First-principles data

Compound, Space group, System, Theory, Remark, Work function [eV]
HfNi2Ti, No. 11, "(010) slab, 9.9 Å slab", HISS, -, 4.1
Ru3Sc2Si3Ti, No. 38, "(010) slab, 17.4 Å slab", r²SCAN+rVV10, -, 3.9
Nb3Si2, No. 127, "(100) slab, 10.1 Å slab", r²SCAN+SOC, -, 4.3
AgSr8, No. 139, "(001) slab, 4.4 Å slab", WC, doubtful, 1.4
ScAl2, P63/mmc, "(10-10) surface, 13.8 Å film", r2SCAN, -, 3.7
Ag2CuMg, No. 139, "(100) slab, 4.0 Å slab", TM, doubtful, 3.9
CuPtSb, No. 216, "(110) slab, 6.4 Å slab", r2SCAN, doubtful, 4.8
Co3Ta, No. 139, "(100) slab, 7.2 Å slab", PBEsol, -, 4.6
AgInSn, No. 160, "(11-20) slab, 8.4 Å slab", optB88-vdW, -, 4.2
BaCd, No. 221, "(110) slab, 5.9 Å slab", r2SCAN, -, 2.4
CF2Ti2, -, "neutral C vacancy (VC) in a sheet, simulation box of 45 atoms", LDA, -, 5.2
Hf2N5NbZr2, No. 107, "(110) slab, 4.5 Å slab", HSE06, -, 2.8
CuLaRuY, -, "(110)-oriented film, thickness of about 7 Å, with substitution of the outermost Cu by Ag", r2SCAN, -, 3.2
SeSnTe, No. 12, "(100) slab, 11.6 Å slab", HSE06, doubtful: the cell's symmetry or starting geometry may have kept it from a lower structure, 4.9
MnMo2V6, No. 12, "(001) slab, 12.6 Å slab", HSE06, -, 3.5
Ag6Mg5Y, No. 10, "(001) slab, 21.3 Å slab", r²SCAN+D3(BJ)+SOC, -, 4.1